At the DFT (r2SCAN) level, a Sc_{Zn} center in MgZnO₂ (space group Pmc2₁) (an ordered alloy) shows a Bader charge of the Sc atom (defect charge +1) of 2.03 e.

According to r2SCAN+rVV10, a top Sc atom (originally bonded to 5 O) carrying 2 CH3COO (the surface has 2 H on its O atoms) on bare (111) facet of bixbyite-structured Sc₂O₃ (1.67 nm² cell) (remark: a state may be metastable) has a Bader charge of the Sc atom of 2.10 e, a total Bader charge of the ligands of -1.61 e, an outward displacement of the Sc atom of 0.10 Å, a length of the Sc atom's shortest bond to the surface of 2.04 Å and a number of the Sc atom's remaining bonds to the surface of 4.